First-principles data

Calculations on the aqueous oxidation of the Si-C bond of Si(OH)F2-CH3 (a cluster model of a low-k organosilicate) by HO2⁻ (3 further explicit waters, etchant at 1 mol/L, multistep oxidation) with r2SCAN-D4/SMD//B3LYP-D4 (remark: this method missed its lab check; the change with temperature is unreliable) yield a log10 of the Eyring rate per bond in s⁻¹ (80 °C, 1 mol/L of etchant) of 4.5.
Calculations on H₃O⁺-mediated Ge–O bond hydrolysis in Ge(SiH₃)₃–OH (SiGe cluster model) in aqueous solution (explicit solvation by 3 further H2O, 1 mol dm⁻³ etchant, by an associative mechanism) with LC-ωPBE-D3(BJ)/SMD//B3LYP-D4 (remark: this method missed its lab check; the change with temperature is unreliable) yield a log10 of the Eyring rate per bond in s⁻¹ (80 °C, 1 mol/L of etchant) of 6.0 and a log10 of the Eyring rate per bond in s⁻¹ (160 °C, 1 mol/L of etchant) of 5.6.
Calculations on the cleavage of the Si–Si bond in the Si cluster model Si(SiH₃)(OH)₂-SiH₃ by aqueous HF₂⁻ (explicit solvation by 2 further H2O, 1 mol dm⁻³ etchant, by an associative mechanism) with LC-ωPBE-D3(BJ)/SMD//B3LYP-D4 (remark: this method missed its lab check; the change with temperature is unreliable) yield a log10 of the Eyring rate per bond in s⁻¹ (80 °C, 1 mol/L of etchant) of 0.5.
Calculations on the aqueous cleavage of the Si-As bond of SiH2(OH)-AsH2 (a cluster model of arsenic-doped silicon) by HF with H3O⁺ (reactants plus 3 explicit H2O, preformed etchant complex conc. 1 M, associative mechanism) with r2SCAN-D4/SMD//B3LYP-D4 (remark: this method missed its lab check; the change with temperature is unreliable) yield a log10 of the Eyring rate per bond in s⁻¹ (80 °C, 1 mol/L of preassociated etchant) of 3.6.
Calculations on the aqueous-phase Si-O bond breaking of the silylated oxide or low-k film cluster model Si(OH)₃-OSi(CH₃)₃ by H₃PO₄ (explicit solvation by 3 further H2O, 1 mol dm⁻³ etchant, by an associative mechanism) with r2SCAN-D4/SMD//B3LYP-D4 (remark: this method missed its lab check; the change with temperature is unreliable) yield a log10 of the Eyring rate per bond in s⁻¹ (80 °C, 1 mol/L of etchant) of 0.7 and a log10 of the Eyring rate per bond in s⁻¹ (160 °C, 1 mol/L of etchant) of 0.9.
Calculations on Si–O bond cleavage in the low-k organosilicate cluster model Si(CH₃)(OH)₂–OSi(OH)₃ by OH⁻ with N(CH₃)₄⁺ in aqueous solution (reactants plus 3 explicit H2O, preformed etchant complex conc. 1 M, associative mechanism) with r2SCAN-D4/SMD//B3LYP-D4 (remark: this method missed its lab check; the change with temperature is unreliable) yield a log10 of the Eyring rate per bond in s⁻¹ (80 °C, 1 mol/L of preassociated etchant) of 1.8.
With LC-ωPBE-D3(BJ)/SMD//B3LYP-D4, we obtain for the cleavage of the Si–O bond in the Ti silicate model cluster SiF₃-OTi(OH)₃ by aqueous OH⁻ (explicit solvation by 3 further H2O, 1 mol dm⁻³ etchant, by an associative mechanism) (remark: this method missed its lab check; the change with temperature is unreliable; the metal has fewer neighbors than in many solids, so may react far more easily than its film; the metal may hold too few waters; forms with a further bridge, which can be much lower, were left out) a log10 of the Eyring rate per bond in s⁻¹ (80 °C, 1 mol/L of etchant) of 4.6.
Calculations on H₂SO₅-mediated oxidation of the silicon model compound Si(SiH₃)(OH)₂–H at the Si–H bond in aqueous solution (nonconcerted oxidation, 3 additional explicit H₂O, 1 M preformed etchant complex) with ωB97M-V/C-PCM//B3LYP-D4 (remark: this method missed its lab check; the change with temperature is unreliable) yield a log10 of the Eyring rate per bond in s⁻¹ (80 °C, 1 mol/L of preassociated etchant) of -3.1 and a log10 of the Eyring rate per bond in s⁻¹ (130 °C, 1 mol/L of preassociated etchant) of -2.2.
Calculations on the splitting of the silicon–chlorine bond of Si(SiH₃)₃–Cl (a cluster mimicking silicon etched with a halogen) by HF₂⁻ in water (explicit solvation by 2 further H2O, 1 mol dm⁻³ etchant, by an associative mechanism) with DLPNO-CCSD(T)/CBS//B3LYP-D4 plus ωB97M-V/SMD solvation (remark: this method missed its lab check; the change with temperature is unreliable; rough, as its top isn't a saddle) yield a log10 of the Eyring rate per bond in s⁻¹ (80 °C, 1 mol/L of etchant) of 8.3.
Calculations on F⁻ attack on B(OH)₂–OSi(OH)₃ with B–O bond rupture in water (molecular model of borosilicate glass) (explicit solvation by 2 further H2O, 1 mol dm⁻³ etchant, by an associative mechanism) with r2SCAN-D4/SMD//B3LYP-D4 (remark: this method missed its lab check; the change with temperature is unreliable) yield a log10 of the Eyring rate per bond in s⁻¹ (80 °C, 1 mol/L of etchant) of 2.8.
Calculations on the H₃PO₄-induced splitting of the Si–N bond in a water-solvated silicon nitride cluster (Si(NH₂)₃-NH₂) (no explicit water beyond the model, etchant concentration 1 mol·L⁻¹, associative mechanism) with LC-ωPBE-D3(BJ)/SMD//B3LYP-D4 (remark: this method missed its lab check; the change with temperature is unreliable; ωB97M-V's Si-N barriers are far below those from measured etch rates) yield a log10 of the Eyring rate per bond in s⁻¹ (80 °C, 1 mol/L of etchant) of 7.2 and a log10 of the Eyring rate per bond in s⁻¹ (160 °C, 1 mol/L of etchant) of 8.7.
With r2SCAN-D4/SMD//B3LYP-D4, we obtain for the aqueous cleavage of the Si-O bond of Si(OH)3-OAs(OH)2 (a cluster model of arsenic-doped oxide) by HO2⁻ (keeping its O-O bond) (explicit solvation by 3 further H2O, 1 mol dm⁻³ etchant, by an associative mechanism) (remark: this method missed its lab check; the change with temperature is unreliable) a log10 of the Eyring rate per bond in s⁻¹ (80 °C, 1 mol/L of etchant) of 6.3.
With r2SCAN-D4/SMD//B3LYP-D4, we obtain for the aqueous Hf(OH)F₂-OHf(OH)₃ + HF reaction (Hf–O cleavage, HfO₂ cluster model) (3 additional explicit water molecules, 1 M etchant, pathway in which the metal first binds the incoming group) (remark: this method missed its lab check; the change with temperature is unreliable; the metal has fewer neighbors than in many solids, so may react far more easily than its film; the metal may hold too few waters; ωB97M-V's barriers on metals are below measured ones; forms with a further bridge, which can be much lower, were left out) a log10 of the Eyring rate per bond in s⁻¹ (80 °C, 1 mol/L of etchant) of 4.2.
Calculations on water attack on the Si-O bond of Si(CF₃)(OH)₂-OSiH₃ that cleaves it with H₃PO₄ assistance, in aqueous solution (cluster model of a low-k dielectric or silane monolayer) (explicit solvation by 3 further H2O, 1 mol dm⁻³ etchant, by an associative mechanism) with PBE0-D3(BJ)/SMD//B3LYP-D4 (remark: this method missed its lab check; the change with temperature is unreliable) yield a log10 of the Eyring rate per bond in s⁻¹ (80 °C, 1 mol/L of etchant) of 3.2 and a log10 of the Eyring rate per bond in s⁻¹ (160 °C, 1 mol/L of etchant) of 2.7.
With r2SCAN-D4/SMD//B3LYP-D4, we obtain for OH⁻ attack on a Zr(OH)₃-OZr(OH)₃ cluster representing ZrO₂ with Zr–O bond rupture in aqueous medium (cluster-continuum, 1 added explicit waters, etchant at 1 M, hydrolysis path) (remark: this method missed its lab check; the change with temperature is unreliable; the metal has fewer neighbors than in many solids, so may react far more easily than its film; the metal may hold too few waters; with so few waters the barrier may be far off; ωB97M-V's barriers on metals are below measured ones; forms with a further bridge, which can be much lower, were left out) a log10 of the Eyring rate per bond in s⁻¹ (80 °C, 1 mol/L of etchant) of 4.9.
Calculations on the hydrolysis of the Si–H bond of the silicon cluster model SiH(SiH₃)F-H in water (associative route in pure H₂O, 3 explicit waters in addition to the reactants) with PBE0-D3(BJ)/SMD//B3LYP-D4 (remark: this method missed its lab check; the change with temperature is unreliable) yield a log10 of the Eyring rate per bond in s⁻¹ (80 °C, in pure water) of 2.7 and a log10 of the Eyring rate per bond in s⁻¹ (160 °C, in pure water) of 3.2.